Task: estimate the DFT (PBEsol) result for TaPtNiCu (I-4m2).
Answer: enthalpy of formation -0.42 eV atom⁻¹

Task: estimate the DFT (PBEsol) result for NiAu6Cu5 (Immm).
Answer: enthalpy of formation -0.03 eV atom⁻¹